DFT results

We ran DFT-LDA on Al$_{5}$PAs$_{4}$ (space group I$\bar{4}$m2, No. 119) (remark: doubtful) and found that its electron band mass is 0.32 m0.

When Ge3HfSi2N8 (space group C2) is calculated with LAK, the electron band mass is 0.40 m0.

We ran r2SCAN+rVV10 on Sn$_{2}$PtS$_{3}$Se$_{3}$ (space group Cm, No. 8) and found that its electron band mass is 0.68 m0.

When Ge$_{2}$BiSb$_{3}$Te$_{8}$ (space group Pm, No. 6) is calculated with DFT (r2SCAN) (remark: doubtful: the gap is so narrow that the bands may be inverted), the electron band mass is 0.14 m0.

When SiGe$_{5}$N$_{8}$ (space group I$\bar{4}$, No. 82) is calculated with DFT (PBEsol), the electron band mass is 0.25 m0.

We ran revPBE on K4Br3Cl (space group Im-3m) and found that its electron band mass is 0.36 m0.

We ran DFT (PBE) on ZnSiS$_{3}$ (space group Cc, No. 9) and found that its electron band mass is 0.63 m0.

We ran DFT (PBE) on Fe$_{2}$SbAsS$_{2}$ (space group P2$_{1}$, No. 4) (remark: doubtful) and found that its electron band mass is 1.02 m0.

We ran DFT-LDA on willemite-II Si3N4 (space group I-43d) and found that its electron band mass is 0.62 m0. Experimentally, Si3N4 (amorphous) has an electron mass of 0.5 m_e (film, approximate value).

We ran DFT (r2SCAN) on Y$_{2}$Sc$_{2}$HfZrO$_{10}$ (space group Cm, No. 8) (remark: doubtful) and found that its electron band mass is 0.64 m0.

We ran DFT (PBEsol) on Ga$_{2}$Al$_{2}$BiAs$_{3}$ (space group Fmm2, No. 42) and found that its electron band mass is 0.03 m0.

When a two-dimensional crystal of GaS (space group P6$_{3}$mc, No. 186) (3 layers) is calculated with RPBE+D3, the electron band mass is 0.54 m0.

When Pb2Al3GaO8 (space group P1) is calculated with DFT (PBEsol) (remark: doubtful), the electron band mass is 1.01 m0.

We ran DFT (r2SCAN) on LuYO$_{3}$ (space group Cm, No. 8) and found that its electron band mass is 1.12 m0.

We ran DFT (PBEsol) on In$_{2}$AlGa$_{5}$O$_{12}$ (space group P1, No. 1) and found that its electron band mass is 0.21 m0.

When Ge4S2SeTe (space group Pm) is calculated with DFT-LDA (remark: doubtful), the electron band mass is 0.23 m0.